Computed values

In8Sn2O15 (space group C2/c)
functional: r2SCAN meta-GGA
shear modulus G: 59 GPa
modulus of elasticity: 159 GPa

MgAl2SiAs4 (space group Pmn21)
functional: r2SCAN meta-GGA
shear modulus G: 38 GPa
modulus of elasticity: 96 GPa

ScHfTiN3 (space group Imm2)
functional: r2SCAN meta-GGA
shear modulus G: 184 GPa
modulus of elasticity: 446 GPa

NiGeS (space group P213)
functional: r2SCAN+rVV10
shear modulus G: 89 GPa
modulus of elasticity: 217 GPa

Tl4BaTe7 (space group C2)
functional: r2SCAN+rVV10
shear modulus G: 9 GPa
modulus of elasticity: 24 GPa

Nb2V4O9 (space group P-3c1)
functional: r2SCAN+U
shear modulus G: 62 GPa
modulus of elasticity: 167 GPa

MgB12 (space group Fm-3m)
functional: r2SCAN meta-GGA
shear modulus G: 178 GPa
modulus of elasticity: 416 GPa

KInOS (space group I212121)
functional: r2SCAN meta-GGA
shear modulus G: 15 GPa
modulus of elasticity: 39 GPa

Fe3Sn2S2 (space group R-3m)
functional: r2SCAN meta-GGA
shear modulus G: 48 GPa
modulus of elasticity: 118 GPa

Zr2OS3 (space group P21/m)
functional: r2SCAN+rVV10
shear modulus G: 29 GPa
modulus of elasticity: 74 GPa

Ge3SiO8 (space group Pmmm)
functional: r2SCAN meta-GGA
shear modulus G: 164 GPa
modulus of elasticity: 408 GPa

LaZn3Si (space group I4mm)
functional: r2SCAN meta-GGA
shear modulus G: 57 GPa
modulus of elasticity: 140 GPa